Relaxed structures from a DFT study of a Ga dangling bond (backed by three As) near the interface of Al2O3 on In0.5Ga0.5As(110)

They can include metastable forms and reference structures, such as a clean host or a free molecule. Learned potentials proposed many of the starting structures, and made any amorphous part.

A reaction's end (Al60As54Ga30H4In24O90, charge +1, net moment 1 μB), relaxed in HSE06:
262
Lattice="11.849 0 0 0 12.4576 0 0.4713 -0.3127 30.4117" pbc="T T T"
As 1.673 4.155 0.141
As 1.646 8.253 0.184
As 7.367 8.277 0.187
As 1.656 0.01 0.305
As 7.824 4.153 0.43
Ga 3.118 6.217 0.484
Ga 9.08 1.921 0.652
Ga 8.906 6.47 0.668
Ga 8.954 10.037 0.733
Ga 2.749 10.322 0.82
As 7.758 12.293 0.826
Ga 2.786 2.127 0.869
H 8.583 12.305 2.1
In 0.244 4.148 2.347
In 0.295 8.236 2.431
In 6.136 4.182 2.498
In 6.077 8.229 2.472
In 0.188 12.38 2.485
As 4.485 2.134 2.627
As 10.513 2.05 2.624
As 4.462 6.181 2.578
As 10.463 6.215 2.555
As 4.43 10.276 2.609
As 10.477 10.259 2.638
In 5.864 12.414 2.693
As 1.749 -0.047 4.614
Ga 9.028 2.031 4.641
As 1.713 4.13 4.568
As 7.688 4.118 4.612
Ga 9.06 6.199 4.628
As 1.763 8.231 4.61
As 7.657 8.255 4.582
Ga 9.019 10.328 4.65
As 7.626 -0.043 4.66
Ga 3.085 2.067 4.691
Ga 3.148 6.166 4.652
Ga 3.092 10.321 4.691
In 0.148 -0.043 6.68
As 4.475 2.039 6.749
As 10.396 2.023 6.714
In 0.136 4.105 6.657
In 6.092 4.102 6.698
As 4.494 6.168 6.72
As 10.398 6.18 6.714
In 6.084 8.245 6.68
In 0.134 8.256 6.652
As 4.498 10.329 6.722
As 10.399 10.341 6.702
In 6.072 -0.036 6.763
As 1.732 8.257 8.733
As 1.739 -0.05 8.768
As 7.67 -0.043 8.831
Ga 3.088 2.04 8.808
Ga 9.044 2.028 8.797
As 1.719 4.108 8.761
As 7.675 4.097 8.794
Ga 3.096 6.177 8.753
Ga 9.039 6.177 8.793
As 7.679 8.253 8.768
Ga 3.104 10.328 8.76
Ga 9.035 10.339 8.765
In 12.003 -0.052 10.845
As 4.483 6.166 10.803
In 6.077 8.234 10.834
In 11.998 8.26 10.808
As 4.501 10.319 10.808
As 10.391 10.334 10.834
In 6.05 -0.03 10.889
As 4.455 2.029 10.895
As 10.412 2.029 10.88
In 6.069 4.086 10.861
In 12.009 4.096 10.864
As 10.41 6.171 10.88
Ga 3.131 6.166 12.85
Ga 8.933 10.356 12.831
As 1.789 -0.078 12.915
Ga 9.03 2.033 12.942
As 1.781 4.091 12.941
Ga 9 6.158 12.926
As 1.762 8.249 12.883
As 7.633 8.228 12.944
Ga 3.171 10.328 12.877
As 7.626 0.003 12.976
Ga 3.148 2.015 13.009
As 7.631 4.092 12.973
In 11.887 -0.127 14.83
In 11.812 8.252 14.793
As 4.443 6.151 14.947
As 10.269 10.303 14.865
As 4.701 10.438 14.873
As 10.473 2.02 14.989
In 12.056 4.067 15.014
As 10.392 6.095 15.006
In 6.053 8.212 15.045
In 6.061 4.074 15.089
As 4.491 2.008 15.154
In 6.336 0.059 15.276
H 2.529 8.861 15.645
Ga 2.688 6.3 16.655
As 1.606 8.508 16.823
As 1.636 -0.027 16.926
Ga 8.937 10.277 16.943
Ga 3.311 10.6 16.866
Ga 2.853 2.076 17.033
As 7.922 3.825 16.991
Ga 9 6.018 17.049
As 7.592 8.079 17.183
Ga 9.62 1.777 17.324
As 1.474 4.237 17.312
As 7.834 -0.001 17.444
H 7.098 3.941 18.257
O 3.534 6.617 18.333
O 10.352 9.98 18.298
O 10.819 2.837 18.482
O 3.402 1.474 18.912
O 9.962 5.561 18.883
O 10.497 0.496 19.023
Al 11.319 4.45 19.14
O 4.97 4.081 19.16
Al 10.976 11.348 19.221
Al 2.099 0.163 19.3
Al 3.785 5.3 19.447
Al 3.83 7.874 19.529
O 5.112 9.081 19.517
Al 7.03 8.468 19.61
Al 9.729 9.118 19.739
O 8.043 9.896 19.678
O 0.792 11.192 19.719
O 8.749 7.682 19.898
Al 11.17 1.828 19.981
Al 4.014 2.701 20.02
O 6.26 11.579 20.084
O 2.76 4.097 20.248
O 3.202 11.264 20.197
O 1.108 1.37 20.29
Al 8.982 6.048 20.279
O 2.24 8.37 20.271
O 5.927 2.314 20.442
Al 6.231 4.031 20.415
O 0.693 5.708 20.414
Al 4.855 10.625 20.367
O 7.329 5.407 20.544
O 4.499 6.556 20.512
Al 1.875 10.111 20.521
O 11.283 8.549 20.658
Al 6.302 0.687 20.787
O 10.931 3.614 20.766
O 10.067 10.747 20.767
Al 8.079 11.208 20.777
Al 0.77 7.397 20.922
O 8.035 0.533 21.122
O 6.652 7.984 21.368
Al 1.642 4.624 21.513
Al 5.905 6.351 21.6
O 10.658 1.192 21.69
O 3.536 2.158 21.693
Al 1.848 1.798 21.822
O 5.409 4.538 21.905
O 9.814 5.939 21.891
Al 11.181 9.951 21.979
O 5.207 0.408 22.082
O 1.197 9.957 22.144
O 4.958 10.188 22.119
Al 9.004 1.413 22.245
Al 10.196 4.205 22.271
O 7.747 10.489 22.401
O 1.125 3.213 22.537
O 8.733 3.143 22.621
Al 6.443 9.267 22.561
O 2.61 5.453 22.724
O 0.559 7.079 22.717
O 1.403 0.509 22.976
Al 4.805 1.97 23.016
Al 10.621 7.152 23.026
Al 11.455 0.428 23.07
O 5.181 6.61 23.173
O 10.421 8.882 23.178
Al 4.311 5.042 23.348
O 11.041 11.241 23.292
Al 4.739 11.61 23.259
O 8.942 0.435 23.717
O 11.124 4.397 23.742
Al 1.959 9.673 23.725
O 2.88 8.188 23.829
O 6.437 1.96 23.89
Al 1.958 6.627 23.932
Al 7.949 11.392 23.964
Al 7.578 3.294 24.127
O 4.269 3.425 24.05
O 3.198 10.901 24.146
O 4.074 0.736 24.172
O 6.131 8.735 24.185
O 6.248 11.69 24.186
Al 0.457 3.002 24.321
O 11.168 1.569 24.373
Al 4.515 7.66 24.409
Al 2.33 0.577 24.505
O 10.121 6.721 24.642
Al 10.712 10.042 24.599
O 6.914 4.752 24.658
O 3.587 6.035 24.911
O 0.687 9.688 24.911
O 2.056 2.251 24.965
O 8.864 10.276 24.954
Al 9.491 1.282 25.238
Al 5.985 0.653 25.291
Al 11.232 5.344 25.285
O 8.806 2.917 25.358
O 0.9 6.407 25.4
Al 3.689 2.803 25.589
O 12.088 3.849 25.876
Al 6.547 8.507 25.904
O 7.716 0.46 25.954
Al 3.319 11.05 25.989
O 2.04 -0.19 26.051
O 7.519 7.013 26.074
O 4.813 8.183 26.123
Al 9.266 7.036 26.173
O 5.011 1.814 26.341
Al 6.843 5.312 26.289
O 4.935 11.49 26.297
O 10.769 10.325 26.369
Al 3.772 5.623 26.647
O 2.985 4 26.745
O 10.189 5.652 26.771
O 2.516 9.724 26.821
Al 0.648 9.959 26.772
Al 8.982 10.104 26.783
O 10.078 1.42 26.882
O 7.133 9.825 26.912
O 5.363 5.447 27.069
Al 8.977 3.056 27.161
Al 1.175 6.83 27.151
Al 1.319 3.678 27.276
O 9.445 8.379 27.288
O 2.893 6.977 27.431
O 7.72 4.31 27.486
Al 3.73 8.579 27.513
O 12.144 8.289 27.583
Al 7.923 0.345 27.722
Al 5.758 10.745 27.68
Al 1.755 0.322 27.846
O 0.942 1.981 27.83
O 0.736 5.284 27.956
O 0.492 11.462 27.964
O 9.073 11.471 27.974
Al 4.961 1.215 28.087
O 3.4 0.542 28.235
Al 11.081 1.86 28.241
O 6.285 -0.117 28.29
O 8.034 1.993 28.27
O 10.4 3.51 28.314
Al 10.852 5.214 28.357
O 4.737 9.597 28.464
Al 10.662 8.262 28.623
Al 10.718 11.487 28.786
Al 6.947 3.32 28.86
O 5.428 2.57 29.033
O 10.511 6.614 29.351
O 10.694 0.714 29.5
O 10.581 9.82 29.489
H 4.666 5.913 29.747
